Formula & Case & Functional & Remark & Result \\
\hline
Si$_{3}$Ge in the P-4m2 structure with 1.56% substitution of Ge by Ga (1.9×10²⁰ cm⁻³) & ordered alloy, periodic array of neutral dopants, at the undoped r2SCAN lattice, no spin-orbit coupling & r2SCAN & not checked against measurements & Fermi level below the valence band edge (undoped host with as many holes in rigid bands) 0.124 eV; density of states at the Fermi level (undoped host with as many holes in rigid bands) 2.6e+21 per eV per cm³ \\
SiGe:Zn (F-43m, N_Zn = 7.3×10²⁰ cm⁻³, 3.12% of Ge sites) & ordered alloy, periodic array of neutral dopants, at the undoped r2SCAN lattice, no spin-orbit coupling & TASK on r²SCAN geometries & not checked against measurements & Fermi level below the valence band edge (undoped host with as many holes in jellium) 0.498 eV \\
boron-doped diamond (Fd-3m, 0.781% of C sites substituted, 1.4×10²¹ cm⁻³) & periodic array of neutral dopants, at the undoped r2SCAN lattice, no spin-orbit coupling & HSE06 on r²SCAN geometries & not checked against measurements & Fermi level below the valence band edge (undoped host with as many holes in jellium) 0.357 eV \\
ZnTe:Li (F-43m, N_Li = 5.6×10²⁰ cm⁻³, 3.12% of Zn sites) & periodic array of neutral dopants, at the undoped r2SCAN+rVV10 lattice, no spin-orbit coupling & TASK on r²SCAN geometries & not checked against measurements & Fermi level below the valence band edge (undoped host with as many holes in rigid bands) 0.164 eV; density of states at the Fermi level (undoped host with as many holes in rigid bands) 5.1e+21 per eV per cm³ \\